Simulation summary

A C atom (in C5H2F6O2; bonded to 3 F and C; one of 2 alike) of reacted hexafluoroacetylacetone (enol) (inserted into a surface Si-Si bond) on NH₂- and H-passivated Si(100)-2×1 (one of each per dimer, NH₂ lining one side of the row and H the other) (areal coverage of 0.85 per square nanometer) was studied in PBEsol ΔSCF on r2SCAN+rVV10 geometries (remark: not checked against measurements; other products may be lower; less sure, as electrons probably drifted into a level that the hole pulls down), where its core-level C 1s binding-energy shift (relative to C bonded to 3 F and C in gaseous Hhfac, a mean over 2 such atoms) equals -2.13 eV.
Within rev-vdW-DF2, the band of the wag of NH2 bonded to Hf and Si (the 3rd highest in wavenumber of 3 such; one mode per cell) at the reacting site before the step N-HfCl3* + N2H4 → N-HfCl2(NHNH2)* + HCl (earlier: HfCl4 binds at N-H and loses Cl as HCl) on NH₂/NH-terminated β-Si₃N₄(0001) (6.0 NH₂ nm⁻², 6.0 NH nm⁻²) (computational cell 1.5 nm² in area) (remark: such values missed their lab check in r2SCAN+rVV10; less sure, as it couples to atoms that were held) is found to have a harmonic wavenumber of 721 cm-1.
a silicon dangling bond back-bonded to three oxygen atoms near the interface of SiO₂ with Si₀.₇₅Ge₀.₂₅(110) coherently strained to Si (4.3 Å into the amorphous SiO2 from interface 2, total charge 0, reaction: Si-H → bare Si + H on a nearby anion) was studied in RPBE (remark: one path at one site in one model; the products have a lower arrangement; the same calculation in HSE06 missed its lab check), where its reverse barrier equals 0.73 eV and its reaction energy (final less initial state) equals 2.74 eV.
A Tc substitutional on Ti in rutile (TiO₂) (charge -2, spin 3/2, about Cs symmetry, nucleus: O with 2 Ti at 1.86 to 1.95 Å and 1 Tc at 2.06 Å, 2.06 Å from the atom with the most spin, mean of 2 alike) was studied in hybrid DFT (HSE06) (remark: this charge is never the stable one), where its principal ¹⁷O hyperfine value (smallest in size) equals 0.34 MHz, its principal ¹⁷O hyperfine value (middle in size) equals 1.52 MHz, its principal ¹⁷O hyperfine value (largest in size) equals -4.14 MHz and its core-polarization part of the isotropic ¹⁷O hyperfine coupling equals 1.07 MHz.
Within hybrid DFT (HSE06), a Ca substitutional on Ga complexed with a F substitutional on O in beta-Ga₂O₃ in C2/m (charge +1, spin 1/2, on the O site with 3 Ga at a mean 1.91 Å and the Ga site with 6 O at a mean 2.00 Å, about C1 symmetry, nucleus: Ga with 4 O at 1.80 to 1.90 Å, 1.9 Å from the atom with the most spin) (remark: the isotropic part lacks core polarization) is found to have a principal ⁶⁹Ga hyperfine value (smallest in size) of -69.6 MHz, a principal ⁶⁹Ga hyperfine value (middle in size) of -74.5 MHz and a principal ⁶⁹Ga hyperfine value (largest in size) of -76.7 MHz.
A Ca substitutional on Hf complexed with a S substitutional on O in m-HfO₂ (charge +4, at a 3-fold site of O, C1 symmetry, local vibrational mode: the highest of 3, mainly a stretch of O-S) was studied in DFT (r2SCAN) (remark: its lab check passed, but had no case like this; the structure may be metastable in r2SCAN), where its isotope shift of the harmonic wavenumber (³⁴S in place of ³²S at the defect's S) equals -9.1 cm-1 and its isotope shift of the harmonic wavenumber (¹⁸O in place of ¹⁶O at an O 1.55 Å from the defect's S) equals -24.4 cm-1.
Within binary-encounter-Bethe (BEB) theory on G0W0 levels//ωB97X-D3(BJ), gaseous MoMe6 (name: hexamethylmolybdenum) (remark: not checked against measurements) is found to have an electron-impact ionization rate coefficient (Maxwellian electrons, kT = 2 eV) of 9.2e-16 m³/s, an electron-impact ionization rate coefficient (Maxwellian electrons, kT = 3 eV) of 6.9e-15 m³/s, an electron-impact ionization rate coefficient (Maxwellian electrons, kT = 5 eV) of 4.2e-14 m³/s and an electron-impact ionization rate coefficient (Maxwellian electrons, kT = 10 eV) of 2.1e-13 m³/s.
Within DFT (r2SCAN), an In atom (bonded to 5 O at 2.07 to 2.28 Å) in amorphous-phase In₂O₃ (quenched structure 6, no defects) (remark: such values missed their lab check, which had only other elements; a learned potential made the glass) is found to have a quadrupole coupling C_Q of ¹¹⁵In of -191 MHz and a field-gradient asymmetry η of 0.44.
Within DFT (r2SCAN), a La substitutional on Ca in fluorite CaF₂ (spin magnetic moments of 0 and 1 μB in charge states +1 and 0, respectively) (remark: from an extrapolated curve; such barriers missed their lab check, and real ones can be far lower) is found to have a classical capture barrier from the configuration-coordinate curves (electron capture at charge +1) of 0.12 eV and a Marcus capture barrier (electron capture at charge +1) of 0.12 eV.
Within rev-vdW-DF2, single-layer SnSe₂ stacked on polar single-layer CuBiP₂Se₆ (√3×√3 supercell stacked on 1×1 with a 30° rotation, lattice mismatch taken up by the polar layer, whose dipole points towards the SnSe₂ on its side with Cu) (remark: not checked against measurements) is found to have a theoretical band gap of 0.5 eV.
Within r2SCAN with HSE06 band edges, a Mn substitutional on Ge in alpha-quartz GeO₂ in P3₁21 (remark: the carriers may be the host's own; a charge may not be stable; a further charge may be stable; this method missed its lab check) is found to have a highest stable charge of 2 e.
Within DFT (PBEsol), N on S's site next to W on Mo's site in 2H-MoS2 in P63/mmc (2H polytype, at the measured lattice, charge -1, Cs symmetry, local vibrational mode: the highest of 4) is found to have a harmonic wavenumber of 590 cm-1.
An O atom (neighbours Ga at 1.83 Å (which has 4 O), Ga at 1.86 Å (4 O), Zn at 2.09 Å (3 O); 3.44 Å from the defect) at an O vacancy holding one H (charge 0; as H on metal; the missing O was bonded to 1 Ga and 3 Zn; nearest metals Zn at 1.8 Å, Ga at 1.9 Å, Zn at 1.9 Å, Zn at 2.0 Å and Zn at 3.7 Å) in amorphous Ga-Zn-O with Ga:Zn = 1:1 was studied in DFT (r2SCAN) (remark: a learned potential made the glass; it may ionize in a larger cell; this form is never the stable one in HSE06), where its net s spin on the atom (in its PAW sphere) equals 0.010 electrons and its net p spin on the atom (in its PAW sphere) equals 0.036 electrons.
Within HISS, an O vacancy with added 2 H near the interface of SiO2 on the polar faces of 4H-SiC (5.0 Å from interface 1 on the amorphous SiO₂ side, Si-face (0001) 4H-SiC/SiO₂ interface) (remark: one site in one model; not checked against measurements) is found to have a binding energy (positive if bound) relative to 2 free H atoms (charge 0 before and after) of 6.33 eV, a binding energy (positive if bound) relative to 2 free H atoms (Fermi level at mid-gap of 4H-SiC) of 6.33 eV and a binding energy (positive if bound) relative to 2 free H atoms (Fermi level at the CBM of 4H-SiC) of 6.33 eV.
an isolated Ni adatom on monolayer WSe₂ under 3% biaxial tensile strain was studied in r2SCAN+rVV10 (remark: this method missed its lab check on metal adatoms; one such structure, met by chance), where its adsorption energy from the free atom, once it has entered or rearranged the surface equals -3.155 eV.
Within PBEsol ΔSCF on r2SCAN+rVV10 geometries, a surface O atom (bonded to Zn, and to Ti of the adsorbate; 0.6 Å above the adsorbate-free surface's top heavy atom) beside the adsorbed product of the step O-H* + Ti(OiPr)4 → O-Ti(OiPr)3* + iPrOH on hydroxylated wurtzite ZnO(0001) (5.6 bridging OH/nm²) (areal coverage of 0.92 per square nanometer) (remark: its lab check passed, but had no case like this; the slab has an unscreened polarization field; the slab's own field lowers the top's lines by roughly 0.2 eV against the substrate's; the product may have lower forms) is found to have a core-level O 1s binding energy (from the vacuum level of the adsorbate-free surface, calibrated to one measured line) of 532.79 eV and a core-level O 1s binding-energy shift (relative to the substrate's own line) of -0.73 eV.
A Tc substitutional on Si in 4H-SiC (4H polytype, charge -1, on the Si site with 4 C at 1.89 to 1.90 Å, atom: Si with 4 C at 1.83 to 1.90 Å, 3.1 Å from the defect) was studied in r2SCAN ΔSCF (remark: such values missed their lab check; the frozen core may make Si's shifts 10 to 20% too large), where its core-level Si 2p binding-energy shift (relative to the same site in the perfect crystal) equals -0.60 eV, its core-level Si 2p binding-energy shift (relative to the mean over Si's sites in the perfect crystal) equals -0.62 eV, its initial-state part of the Si 2p shift (relative to the same site in the perfect crystal) equals -0.51 eV and its final-state (screening) part of the Si 2p shift (relative to the same site in the perfect crystal) equals -0.09 eV.
the reaction of Ti(NH₂)Cl₃ with NH₃ to form Ti(NH₂)₂Cl₂ and HCl in the gas phase was studied in r2SCAN-D4//ωB97X-D3(BJ) (remark: the same calculation in ωB97M-V missed its lab check on activation energies; the saddle lies below the separated products), where its activation enthalpy at 298 K (from separated reactants, singlet path) equals 47.7 kJ/mol.
Within LAK on r2SCAN geometries, a Ga atom (bonded to 5 O; 3.90 Å from the defect) at an O vacancy (charge 0; the missing O was bonded to 3 In; nearest metals In at 1.7 Å, In at 2.0 Å, In at 2.2 Å, In at 3.2 Å and In at 3.3 Å) in amorphous In-Ga oxide (In:Ga = 2:1) (remark: such values missed their lab check; a learned potential made the glass) is found to have a quadrupole coupling C_Q of ⁷¹Ga of -8.1 MHz.
Within HSE06 on r2SCAN geometries, an O atom (bonded to 4 In; 3.78 Å from the defect) at interstitial H (charge -1; as a hydroxyl; nearest metals In at 2.4 Å, In at 2.7 Å, In at 2.8 Å, In at 2.8 Å and Zn at 3.2 Å) in amorphous In-Zn-O with In:Zn = 5:1 (remark: such values missed their lab check; a learned potential made the glass; it may ionize in a larger cell; metals trap two of the electrons, and in HSE06 such forms are almost never as stable as charge +1; includes a lasting rearrangement of the glass) is found to have a quadrupole coupling C_Q of ¹⁷O of 2.36 MHz.
Interstitial Ga in zinc-blende GaP in F-43m (net spin 1 μB at charge +2 and 0 μB at charge +1, in a metastable form at charge +1) was studied in hybrid DFT (HSE06) (remark: such values missed their lab check), where its emission width at 0 K (electron capture at charge +2) equals 0.15 eV and its emission width at 0 K (hole capture at charge +1) equals 0.16 eV.
Within LAK on r2SCAN geometries, a Ga atom (neighbours O at 1.86, 1.86 and 1.92 Å; nearest metal Zn at 2.69 Å; 3.05 Å from the defect) with the most spin in its sphere at an O vacancy holding one H (charge 0; as H on metal; the missing O was bonded to 3 Ga; nearest metals Ga at 2.2 Å, Ga at 2.3 Å, Ga at 2.4 Å, Ga at 2.7 Å and Zn at 3.0 Å) in amorphous Ga-Zn-O with Ga:Zn = 2:1 (remark: not checked against measurements; a learned potential made the glass; the isotropic part lacks core polarization; this form is never the stable one in HSE06) is found to have an isotropic ⁶⁹Ga hyperfine coupling of 3078 MHz, a principal ⁶⁹Ga hyperfine value (smallest in size) of 3001 MHz, a principal ⁶⁹Ga hyperfine value (middle in size) of 3003 MHz and a principal ⁶⁹Ga hyperfine value (largest in size) of 3229 MHz.
Within DFT (PBEsol), Sc at the Σ3 (111)[1-10] symmetric tilt grain boundary (coherent twin) in fcc Cu (1.51 solute atoms per nm²) (remark: the same calculation in r2SCAN missed its lab check; the solute's site lies off the boundary plane) is found to have a segregation energy from its most stable site in bulk Cu (negative if bound) (most stable site) of 0.05 eV.
A Mg substitutional on Al complexed with an Y substitutional on Al in sapphire (Al₂O₃) (charge +2, spin 3/2, about C1 symmetry, nucleus: O with 3 Al at 1.87 to 2.02 Å, 4.75 Å from the atom with the most spin) was studied in PBEsol on HSE06 geometries, where its isotropic ¹⁷O hyperfine coupling a equals -7.25 MHz, its axial ¹⁷O hyperfine coupling b (A∥ = a + 2b) equals -24.8 MHz, its quadrupole coupling eQVzz/h of ¹⁷O equals -7.16 MHz and its net spin on the atom (in its Voronoi cell) equals 0.470 electrons.
Random substitution of aluminum by copper in cubic Al₃Sc in Pm3̄m (5.8 defects per 100 lattice sites, i.e. 8% of the Al sublattice, static lattice, directionally averaged) was studied in LDA + Kubo-Greenwood on PBEsol geometries, where its residual resistivity equals 23.2 μΩ cm and its residual resistivity per defect concentration equals 4.0 μΩ cm per % of sites.
an adatom of Zr on free-standing monolayer ZrNCl (β) was studied in r2SCAN+rVV10 (remark: depends on the cell's size; the same atoms are lower as another defect; not checked against measurements), where its binding energy of the free neutral atom to the sheet (positive if bound) equals 3.06 eV.
the attack of aqueous F⁻, accompanied by NH₄⁺, on SiO₂ (modeled by the Si(OSiH₃)(OH)F-OSiH₃ cluster) with rupture of the Si–O bond (3 additional explicit water molecules, 1 M preassociated etchant, associative pathway) was studied in r2SCAN-D4/SMD//B3LYP-D4 (remark: this method missed its lab check), where its Gibbs energy of the reactant complex relative to the separated reactants (25 °C) equals 10.3 kJ/mol, its Gibbs energy of the first intermediate relative to the separated reactants (adduct, 25 °C) equals 0.4 kJ/mol, its Gibbs energy of the second intermediate relative to the separated reactants (adduct, 25 °C) equals 60.0 kJ/mol, its Gibbs energy of the third transition state relative to the separated reactants (Si-O breaks, 25 °C) equals 62.3 kJ/mol and its Gibbs energy of the product complex relative to the separated reactants (25 °C) equals 9.6 kJ/mol.
Within hybrid DFT (HSE06), a Co substitutional on Zr in baddeleyite (ZrO₂) (charge +1, spin 2, about C1 symmetry, nucleus: O with 1 Co at 2.08 Å and 3 Zr at 2.11 to 2.23 Å, 2.08 Å from the atom with the most spin) (remark: a lower, rearranged state exists; the ground state is unsure) is found to have a principal ¹⁷O hyperfine value (smallest in size) of -10.7 MHz, a principal ¹⁷O hyperfine value (middle in size) of -11.7 MHz, a principal ¹⁷O hyperfine value (largest in size) of -24.6 MHz and a core-polarization part of the isotropic ¹⁷O hyperfine coupling of 3.37 MHz.
cubic Ru in Fm3̄m (uniaxial tension along [111] superimposed on a constant hydrostatic pressure of 8 GPa, other stress components relaxed, stress and strain relative to the hydrostatic state) was studied in DFT (r2SCAN) (remark: past the first instability in r2SCAN), where its lowest phonon frequency (over a small supercell's wavevectors without the translations, negative if imaginary, at 5% tensile strain) equals -1.53 THz, its lowest phonon frequency (over a small supercell's wavevectors without the translations, negative if imaginary, at 10% tensile strain) equals -4.20 THz and its lowest phonon frequency (over a small supercell's wavevectors without the translations, negative if imaginary, at 15% tensile strain) equals -5.28 THz.
Within DD-RSH-CAM, In on Al's site in rhombohedral LaAlO3 in R-3c is found to have an emission width at 300 K (electron capture at charge +1) of 0.75 eV.
The O interstitial complexed with an Al vacancy in hexagonal Al₅W in P6₃22 (vacancy on the 2d Al site, in a hole beside the vacant site) was studied in PBEsol + defect scattering theory (remark: not checked against measurements; only the initial slope, as a whole at.% may add far less; probably only metastable against splitting into two defects), where its residual resistivity in the dilute limit (averaged over directions) equals 53.2 μΩ cm per at.%.
Within rev-vdW-DF2, HfH(NH)F adsorbed on the Hf/N termination of HfN(100) (remark: this method missed its lab check) is found to have a formation energy (against Hf(s), HF(g), NH3(g) and H2(g)) of -4.02 eV.